Computed values

Calculations on the reaction MoCp(CO)2(NO)* → Mo(cyclo[CCHCHCHCH])(CO)2(NO)* + H* on Mo(321) precovered with 1.8 (Cp) per nm² (1.67 nm² cell) with harmonic transition-state theory on r2SCAN+rVV10//rev-vdW-DF2 (remark: the same calculation in rev-vdW-DF2 missed its lab check on clean surfaces' barriers; may be too fast, as any rise to the separated fragments isn't counted) yield a log10(reaction probability per collision from the gas) at 300 °C, site blocking by the layer ignored of 0.0. With harmonic transition-state theory on RPBE//rev-vdW-DF2, we obtain for the surface step Ir(acac)(CO)2* → Ir(acac)(CO)* + CO* on Al-precovered Ir(111) (11.2 Al/nm²) (1.61 nm² cell, acac: acetylacetonate) (remark: the surface itself rearranges; the search may have missed a lower arrangement of the layer; a lower path, on which other bonds change too, may exist; DFT didn't follow the whole path; may be too fast, as any rise to the separated fragments isn't counted) a log10 γ at 300 °C, γ = reaction probability per gas-surface collision of 0.0.